{"compound": "α-cristobalite SiO2(101) with 4.9 single silanols per nm²", "system": "band of the Si-O stretch of OH bonded to Si (mixed with the motion of the slab's own bonds; bend of OH bonded to Si; 2 modes per cell) at the reacting site before the step O-SiMe3* + InMe3 → O-InMe2* + SiMe4 (earlier: SiMe3(NMe2) binds at O-H and loses NMe2 as HNMe2), 1.6 nm² cell", "method": "rev-vdW-DF2", "remark": "not checked against measurements", "IIR per cell (E ⊥ surface) [km/mol]": 2.6}
{"compound": "a-InGaZnO4 with 6.9 surface OH sites per nm²", "system": "band of the bend of OH bonded to Ga and In (the lower in wavenumber of 2 such; one mode per cell) at the reacting site before the step O-ZrCl3* + H2O → O-ZrCl2(OH)* + HCl (earlier: ZrCl4 binds at O-H and loses Cl as HCl), 1.2 nm² per periodic cell", "method": "rev-vdW-DF2", "remark": "not checked against measurements; one small patch, and a learned potential made the glass; other bonds also changed, which the equation doesn't show; less sure, as it couples to atoms that were held", "IIR per cell (E ⊥ surface) [km/mol]": 0.3}